With ωB97X-D3(BJ), we obtain for the exit-channel complex of the protolysis CrO2Cl2(g) + N2H4(g) → CrO2(NH2NH)Cl(g) + HCl(g) (in the singlet electronic state) (remark: spin-contaminated) a Cr-Cl bond length (bond that breaks during the reaction) of 3.89 Å, a MBO of the Cr–Cl bond that breaks in the reaction of 0.03, a H-N bond length (bond that breaks during the reaction) of 2.97 Å, a MBO of the H–N bond that breaks in the reaction of 0.00, a separation of the chromium and nitrogen atoms between which the reaction forms a bond of 1.91 Å and a Mayer bond index of the Cr-N bond that the reaction creates of 0.66.